crystal, symmetry, case, functional, remark, result
Pt2NiCo8, "Cm, monoclinic", -, DFT-HSE06, doubtful: it includes the strain energy of another functional's geometry, energy of mixing from Co8Ni3 and Co8Pt3 in the C2/m structure 21.34 meV/atom
CuSrGe, "P4/nmm, tetragonal", "Au atom occupying a Cu lattice site, 1 in 8", DFT-HSE06, -, density of states within about 0.4 eV of the Fermi level 0.405 states/eV per atom
FeCdGe2O6, "C2/c, monoclinic", -, TM, -, calculated band gap 0.0 eV
Se, -, "(001) film, about 11 Å thick", r2SCAN+D3(BJ), -, calculated band gap 0.0 eV
AlTa3B8, "P6/mmm, hexagonal", "Cl atom occupying a B lattice site (site 1 of 2), 12.5% Cl", DFT-r2SCAN, "doubtful: the average over energy may be far from the value at the Fermi level itself, and can even change the other way", density of states within about 0.4 eV of the Fermi level 0.249 states/eV per atom
Ir5Mo4Mg, "P4/mmm, tetragonal", "(101) facet, 11.0 Å film", DFT-HSE06, -, density of states within about 0.2 eV of the Fermi level 0.564 states/eV per atom
PtNi7Si4, "I-42m, tetragonal", -, PET-OMat-S (machine-learned potential), -, bulk modulus 166 GPa
Ta2CN, "Cmc21, orthorhombic", "O atom occupying a N lattice site, 1 in 8", SevenNet-l3i5 (machine-learned potential), -, substitution energy -1.0 eV
AuZr2HfN, "P4/mmm, tetragonal", -, vdW-DF-C09, -, volume 17 Å³/atom
GaInSe3, "Cc, monoclinic", "(010) facet, 17.9 Å film", HISS, -, calculated band gap 2.3 eV
Al2Zn2Au5, "C2/m, monoclinic", "(001) facet, 20.7 Å film", DFT-HSE06, doubtful: it includes the strain energy of another functional's geometry, surface energy 0.7 J/m2
Al3AgCo2, "P4/mmm, tetragonal", -, SevenNet-l3i5 (machine-learned potential), -, bulk modulus 118 GPa
In8N5P3, "Pm, monoclinic", "neutral H at an interstitial site, 32-atom cell", HISS, -, density of states within about 0.4 eV of the Fermi level 0.060 states/eV per atom
Pt2YSrP2, "P-3m1, trigonal", "Se atom occupying a P lattice site, 1 in 8", DFT-r2SCAN, -, lattice constant a 4.152 Å; lattice constant c 8.306 Å; mean distance from the doped site to its 3 nearest neighbours 2.544 Å; change in volume per atom 0.857 %
ZnMg2S2Se, "Cmc21, orthorhombic", -, DFT-PBEsol, -, elastic Debye temperature 299.1 K
Ni3Co5Fe2, "P3m1, trigonal", -, DFT-PBEsol, -, formation energy 0.0 eV/atom